Simulation summary

- As₄O₈ in C2/c, #15: r²SCAN+rVV10 G 13 GPa, Young's modulus E 32 GPa